HSE06, with r²SCAN's spin-orbit correction predicts that CsZnInAs2 in C2/m has a theoretical absorber energy bandgap (Eg) in the photodiode of 0.79 eV.
HSE06, with r²SCAN's spin-orbit correction predicts that CdZn2Ge3As2P4 in I-42d (wavelength: 670, thickness: 2000, diameter: 20, bias: 3, gap: HSE06, bands: hse06) has a theoretical absorber energy bandgap (Eg) in the photodiode of 1.56 eV.
HSE06, with r²SCAN's spin-orbit correction predicts that Y2GaSbO7 in Imma (wavelength: 248, thickness: 2000, diameter: 50, bias: 3, gap: HSE06, bands: semilocal) has a theoretical absorber energy bandgap (Eg) in the photodiode of 4.35 eV.
HSE06, with r²SCAN's spin-orbit correction predicts that CaGa2Si2As2 in P-3m1 has a theoretical absorber energy bandgap (Eg) in the photodiode of 0.83 eV.